First-principles data

Sn2VNb3 (#38)
functional: DFT-r2SCAN
density of states within about 0.2 eV of the Fermi level: 0.478 states/eV per atom

ZnCaBaSe3 (#63)
functional: DFT-PBEsol
formation energy: -1.59 eV/atom

Al3CuNi2 (#65)
functional: r2SCAN+rVV10
volume: 12.0 Å³/atom

AuPdCa (#74)
functional: DFT-HSE06
volume: 20.2 Å³/atom

Al2AuNb (#123)
functional: PET-OMat-S (machine-learned potential)
bulk modulus: 139 GPa

InRbCs2F6 (#148)
functional: SCAN+rVV10
formation energy: -3.03 eV/atom

ordered BeSiP1.5Sb0.5 (#5)
functional: DFT-r2SCAN
mean electron effective mass: 0.29 m_e

BAl2As3 (#156)
functional: DFT-r2SCAN
density: 4.027 g/cm³
mean distance to the nearest neighbour: 2.270 Å
lattice constant a: 3.814 Å
lattice constant c: 9.480 Å
mean distance from the B site to its 4 nearest neighbours: 2.242 Å

Zn4MnZr (#216)
functional: DFT-r2SCAN
formation energy: -0.19 eV/atom

SrAl4S7 (C2/c), -2% uniaxial strain along [010]
functional: DFT-r2SCAN
energy relative to the unstrained cell: 1.909 meV/atom
uniaxial stress, positive in tension: -1.255 GPa

MgHgZn2Se4 (I-42m)
functional: DFT-HSE06
computed band gap: 1.91 eV

Mg2BaO3 (#71), external pressure of 8 GPa
functional: r2SCAN+D3(BJ)
static dielectric constant: 12.4